Simulation summary

MACE-MPA-0 (machine-learned potential) gives Mo1 Nb1 Si6 W1 in Fmm2 a mean atomic volume of 13.8 Å³/atom.